First-principles data

With PBEsol+D3(BJ), we obtain for the lanthanum zinc indium germanide LaZn<sub>2</sub>InGe (No. 44) an E<sub>form</sub> of -0.45 eV/atom.
Calculations on ordered Mg<sub>0.2</sub>Cd<sub>0.2</sub>Hg<sub>0.6</sub>S (No. 160) with DFT (r2SCAN) yield an average volume per atom of 25.2 Å³ per atom.
With HSE06+BSE, we obtain for Si<sub>2</sub>CN<sub>4</sub> (No. 41) (+0.5% biaxial strain in the (001) plane) a binding energy of the lowest Q = 0 exciton of 1.431 eV and an index of refraction n at a wavelength of 589 nm accounting for electron-hole attraction of 1.880.
Calculations on the bismuth niobium oxide BiNbO<sub>4</sub> (No. 36) with DFT (r2SCAN) (remark: doubtful) yield an electron effective mass m* of 1.03 m_0.
Calculations on ordered GaSbS<sub>1.5</sub>Te<sub>1.5</sub> (No. 166) with rVV10 yield an average volume per atom of 25.9 Å³ per atom.
Calculations on Er<sub>3</sub>Sb<sub>2</sub>Te (No. 164) with PET-OMat-S (machine-learned potential) yield a K<sub>0</sub> of 59 GPa.
With hybrid DFT (HSE06), we obtain for ZrN (P-62m) (+2.4% biaxial strain in the (0001) plane, other dimensions held) an electronic DOS in a window of about ±0.2 eV centered on the Fermi energy of 0.606 states/eV per atom, a strain-induced change in total energy of 23.14 meV per atom and an average in-plane normal stress (+ tensile, − compressive) of 11.23 GPa.
With hybrid DFT (HSE06), we obtain for Ag<sub>2</sub>AsGaO<sub>4</sub> (No. 164) an average volume per atom of 13.1 Å³ per atom.
Calculations on Na<sub>2</sub>AgRbSeS (No. 44) with DFT (r2SCAN) yield a mass density of 3.700 g/cc, an average nearest-neighbor distance ⟨d<sub>NN</sub>⟩ of 2.714 Å, a unit-cell edge length a of 6.632 Å, a cell parameter along the b axis of 6.670 Å, a length of lattice vector c of 14.22 Å and a mean bond length between the Ag site and its 9 nearest neighbours of 3.507 Å.
Calculations on Fe6Co4NiPd (C2/m) with PET-OMat-S (machine-learned potential) yield an average volume per atom of 11.9 Å³ per atom.
With DD-r2SCANH, we obtain for rhombohedral perovskite NbKO<sub>3</sub> a computed energy gap of 4.19 eV.
Calculations on Rh<sub>7</sub>Co intermetallic (No. 225) with DFT-PBEsol (remark: not the ground state) yield an electronic DOS in a window of about ±0.2 eV centered on the Fermi energy of 1.351 states/eV per atom, a near-E<sub>F</sub> spin polarization of 4.37 %, a Hill shear modulus of 163.6 GPa, a Young's modulus E in the Hill approximation of 410.6 GPa, an elastic stiffness c11 of 433.6 GPa and an elastic stiffness c12 of 201.3 GPa.